When Au5Ag (P-62m) is calculated with WC, the electronic density of states near the Fermi level (within about 0.2 eV) is 0.295 states/eV per atom.
We ran HSE06 on SrAlB2O6 (#148) (in the unit cell of SrInB2O6) and found that its electronic density of states near the Fermi level (within about 0.2 eV) is 0.293 states/eV per atom.
When In4AuSb5 (#82) (in the unit cell of In4GaSb5) is calculated with PBEsol, the electronic density of states near the Fermi level (within about 0.2 eV) is 0.469 states/eV per atom.
We ran rSCAN on RhRu2Al3 (#123) and found that its electronic density of states near the Fermi level (within about 0.2 eV) is 0.569 states/eV per atom.
When In2N (#141) is calculated with PBEsol, the electronic density of states near the Fermi level (within about 0.2 eV) is 0.506 states/eV per atom.
When V7Cr (#139) (+3% biaxial strain in (001), no Poisson relaxation) is calculated with r²SCAN, the electronic density of states near the Fermi level (within about 0.2 eV) is 1.645 states/eV per atom, the E_strained − E_unstrained is 30.83 meV/atom and the average in-plane stress (σxx + σyy)/2 (tensile > 0) is 11.81 GPa.
When IrCuZnAl (#119) is calculated with r2SCAN+SOC, the electronic density of states near the Fermi level (within about 0.2 eV) is 0.303 states/eV per atom and the average vF is 7.282 10⁵ m/s.
When LaNiZnGa (#160) is calculated with PBEsol, the electronic density of states near the Fermi level (within about 0.2 eV) is 0.813 states/eV per atom, the average vF is 3.184 10⁵ m/s, the Voigt–Reuss–Hill shear modulus is 27.95 GPa, the isotropic Young's modulus in the Voigt–Reuss–Hill (VRH) scheme is 75.27 GPa, the elastic stiffness coefficient c11 is 141.0 GPa and the elastic stiffness coefficient c12 is 68.60 GPa.